DFT results

## gas-phase oxidative addition of Si2H6 to RhCl3 to form Rh(SiH3)2Cl3
ωB97X-D3(BJ) results
remark: a ground state's spin is unsure
Hirshfeld charge on the Rh in the first reactant: 0.47 e